crystal, space group, case, method, remark, result
Mg2Ti3Pt21Cu2, R-3m, -, r2SCAN, -, shear modulus 102 GPa; Young's modulus 268 GPa
SrCa(O2)(OH)2, "P2/m, monoclinic", -, r2SCAN, -, magnetic moment 0.0 μB per atom
MgZrNi4, F-43m, -, r2SCAN, -, volume 13 Å³ per atom
Hg23Se3 (mercury selenide), "P3m1, trigonal", -, r2SCAN+rVV10, -, volume 26 Å³ per atom
K4Cu2Te2S(11-1), "C2/c, monoclinic", -, r2SCAN, -, surface energy 0.1 J/m²
AuTaNb2O8 (gold tantalum niobium oxide), "C2/c, monoclinic", -, r2SCAN, -, formation energy -2.5 eV per atom
RuAl2, Fddd, -, r2SCAN, -, formation energy -0.8 eV per atom
Ga3BN4, "P1, triclinic", -, r2SCAN, -, magnetic moment 0.0 μB per atom
Zn3Ga6Ge2SiAs3P9, Cm, "carriers: holes, level: amset, length: 16, thickness: 5, oxide: 1, gates: 2, supply: 0.7, off: -8", r2SCAN, -, subthreshold swing of the p-type transistor 69 mV per decade; drain-induced barrier lowering of the p-type transistor 47 mV/V; mobility of holes along the channel 480 cm²/(V s); rate at which polar phonons scatter the channel's holes 8.7 per ps
BeGa2SiN4, "Pc, monoclinic", -, r2SCAN, -, volume 10 Å³ per atom
ZrV26, Im-3m, -, r2SCAN, -, volume 14 Å³ per atom
Sb7Te, "P3m1, trigonal", -, LDA, -, magnetic moment 0.0 μB per atom
Li24BeZn7P4, P3m1, -, r2SCAN, -, shear modulus 32 GPa; Young's modulus 76 GPa
ScHfMo3C5 (scandium hafnium molybdenum carbide), "P63mc, hexagonal", -, r2SCAN, -, formation energy -0.4 eV per atom
CuIrO2 (copper iridium oxide), "P63/mmc, hexagonal", -, r2SCAN+U, -, volume 12 Å³ per atom
K8Pb8O11 (potassium lead oxide), "P2, monoclinic", NM calculation, r2SCAN, -, volume 22 Å³ per atom
AlTe, P2/m, (001) surface, r2SCAN+rVV10, -, surface energy 0.1 J/m²
HfTe2, Fd-3m, -, r2SCAN+rVV10, -, magnetic moment 0.0 μB per atom
Sr3MgCdSb2Te2, "P3m1, trigonal", -, G0W0 from r2SCAN (with r2SCAN's spin-orbit coupling added), -, theoretical least direct gap by G0W0 with spin-orbit coupling 1.66 eV; theoretical excess of the least direct gap over the band gap by G0W0 with spin-orbit coupling 0.00 eV
Mn4GeAs, "P4mm, tetragonal", -, r2SCAN, -, volume 16 Å³ per atom
Pb15GdPS15, I4mm, -, r2SCAN+rVV10, -, volume 26 Å³ per atom
Y3Ni2Si3, Cmcm, -, r2SCAN, -, density 5.33 g/cm³; energy above competing phases 4 meV/atom; cohesive energy 5.31 eV/atom; states at Fermi level 0.31 per eV per atom
Be3SeS2, Cmc21, -, HSE06, -, formation energy -1.1 eV per atom
Ca7Cu8NiO16 (calcium copper nickel oxide), "Amm2, orthorhombic", (001) face, r2SCAN, may be polar, surface energy 1.1 J/m²